[PBEsol on HSE06 geometries] wurtzite gallium(III) nitride, manganese–indium defect pair (Mn_Ga–In_Ga), charge +2, spin 1, about C1 symmetry, nucleus: Ga with 4 N at 1.92 to 2.04 Å, 3.24 Å from the atom with the most spin, mean of 2 alike (remark: the isotropic part lacks core polarization): isotropic ⁶⁹Ga hyperfine coupling a = 25.6 MHz, axial ⁶⁹Ga hyperfine coupling b (A∥ = a + 2b) = 2.53 MHz
[DFT-HSE06] β-gallia (No. 12), calcium–carbon defect pair (Ca_Ga–C_O), charge 0, spin 1/2, on the O site with 3 Ga at a mean 1.91 Å and the Ga site with 6 O at a mean 2.00 Å, about C1 symmetry, nucleus: Ga with 3 O at 1.84 to 1.87 Å and 1 C at 1.95 Å, 1.95 Å from the atom with the most spin (remark: the isotropic part lacks core polarization): isotropic ⁶⁹Ga hyperfine coupling a = -106 MHz, axial ⁶⁹Ga hyperfine coupling b (A∥ = a + 2b) = 8.94 MHz